Computed values

rhombohedral moly disulfide, Ir at the Mo position / r2SCAN+rVV10 (remark: this charge state isn't settled) / net atomic charge of Ir from Bader analysis, defect charge state -1 0.32 e